Calculated properties

With GGA-PBEsol, we obtain for SrAlSnH in P3m1 a C13 of 20.42 GPa, a C33 of 50.68 GPa, a C44 of 33.43 GPa, a VRH Poisson's ratio of 0.197, a polycrystalline longitudinal sound velocity of 4.445 km s⁻¹ and an aggregate shear-wave velocity VS of 2.730 km s⁻¹.
With r²SCAN, we obtain for Al3PAs2 in I-4m2 (remark: without LO-TO splitting) a maximum zone-center phonon frequency (no LO-TO splitting) of 434 1/cm.
With HSE06@PBE, we obtain for Cs2ClBr in C2/m (+1.6% biaxial strain in the (001) plane) a calculated bandgap energy of 5.51 eV.
With r²SCAN, we obtain for WAs₂ in #180 a theoretical density of 11.40 g/cm^3, a mean nearest-neighbor separation of 2.704 Å, a length of lattice vector a of 4.712 Å, a cell length c of 7.582 Å and a mean distance between the arsenic site and the 10 closest atoms of 2.781 Å.
Calculations on ZrWN₂ in #174 with PET-OMat-S (machine-learned potential) yield a mean atomic volume of 11.9 Å³ per atom.
With GGA-PBEsol, we obtain for ordered Ba₀.₅Sr₀.₅TiO₃ in #123 (fixed BaSrHf₂O₆ cell) a calculated bandgap energy of 1.52 eV. Experimentally, Ba0.5Sr0.5TiO3 (alloy, Pm-3m) has an optical gap of 3.2 eV (film, spin-coated at 8000 rpm on Si, annealed at 850 C, Tauc plot from reflectance).
With GGA-PBEsol, we obtain for Cu₂CdSnO₄ in #164 a mean atomic volume of 14.5 Å³ per atom.
With GGA-PBEsol, we obtain for CdZnS2 in Cm (+0.5% uniaxial strain along [001]) a mh* (harmonic average over directions) of 0.320 m_e, an energy relative to the unstrained structure of 0.100 meV per atom and a σ_uniaxial (tensile > 0) of 0.355 GPa.
With SevenNet-l3i5 (machine-learned potential), we obtain for Ru₂P in #189 a K0 of 252 GPa.
With PET-MAD-S 1.6 (machine-learned potential), we obtain for Se in Pm-3m a polycrystalline longitudinal sound velocity of 4.053 km s⁻¹, an aggregate shear-wave velocity VS of 1.713 km s⁻¹ and a ΘD (elastic) of 204.8 K. When Se (amorphous) is measured, the longitudinal speed of sound is 1.83 km/s and the transverse speed of sound is 0.96 km/s (290 K). When Se (hexagonal, P3121) is measured, the Debye temperature is 150 K.
With GLLB-SC, we obtain for YScInN3 in C2/m (remark: doubtful) a me* of 0.51 m_e.
Calculations on CuGaO2 in P3m1 with MACE-MPA-0 (machine-learned potential) yield a Voigt–Reuss–Hill shear modulus of 15.88 GPa, an E_Hill of 41.98 GPa, a C11 of 100.8 GPa, a C12 of 56.00 GPa, a C13 of 15.16 GPa and a C33 of 39.26 GPa.